First-principles data

When the gas-phase dissociation SbH2(NEtMe)⁺ → SbH(NEtMe) + H⁺ is calculated with ωB97M-V//ωB97X-D3(BJ) (remark: not checked against measurements; the ion is at best metastable), the ΔE of dissociation at 0 K is 8.60 eV.